{"formula": "GeO2", "sg": "P6322", "experiment": "GeO2 (phase not stated): formation enthalpy -538 kJ/mol (298 K)", "xc": "r2SCAN", "ΔE_f [eV per atom]": -1.70}
{"formula": "AuCuSb₄Y₂", "sg": "P4̄m2", "xc": "PW91", "DOS near E_F (about ±0.4 eV) [states/eV per atom]": 0.270}
{"formula": "BN", "sg": "F4̄3m", "case": "(110) surface plane, 11.5 Å film", "xc": "LDA", "ionisation energy [eV]": 6.92}
{"formula": "CdGeO₆SiZn", "sg": "R3", "xc": "LDA", "remark": "doubtful", "hole effective mass (harmonic mean over directions) [mₑ]": 2.153}
{"formula": "CSiW₂", "sg": "P6̄m2", "xc": "PBEsol", "V/N [Å3/atom]": 12.4}
{"formula": "CGe₃Pb₂Si₂", "sg": "Fmm2", "xc": "r2SCAN", "remark": "doubtful: it includes the strain energy of another functional's geometry", "ΔE_f [eV per atom]": 0.42}
{"formula": "SnGeS2Se2", "sg": "Pm", "case": "sheet, 1 layer", "xc": "PBE0@PBE", "remark": "doubtful", "electron affinity χ [eV]": 4.89}
{"formula": "AsNi₆P₂", "sg": "P6̄", "xc": "MACE-MPA-0 (machine-learned potential)", "ΔE_f [eV per atom]": -0.42}
{"formula": "NbO", "sg": "Pm3̄m", "case": "(110) surface plane, 7.9 Å film", "xc": "PBEsol", "DOS near E_F (about ±0.2 eV) [states/eV per atom]": 0.686}
{"formula": "Mo₃Ta", "sg": "Fm3̄m", "xc": "PBEsol", "calculated density [g/cm³]": 12.30, "average nearest-neighbour interatomic distance [Å]": 2.739, "a-axis length [Å]": 6.326, "mean interatomic distance between molybdenum and its 8 nearest neighbouring atoms [Å]": 2.739, "mean interatomic distance between tantalum and its 8 nearest neighbouring atoms [Å]": 2.739}
{"formula": "BrIKRb", "sg": "P4/mmm", "case": "neutral rubidium antisite on the potassium site, 32-atom cell", "xc": "PBEsol", "theoretical max. energy gap near E_F [eV]": 3.908, "theoretical energy separation between the highest filled and lowest empty states [eV]": 3.908}
{"formula": "Br₄CaCd", "sg": "P2/m", "case": "2D form, 1 layer", "xc": "HSE06@PBE", "theoretical energy band gap [eV]": 4.52}